DFT-r2SCAN gives ErNiAl4 (Cmcm, orthorhombic) a bulk modulus of 104 GPa.

DFT-r2SCAN gives Ni3Si (Pm-3m) a bulk modulus of 241 GPa.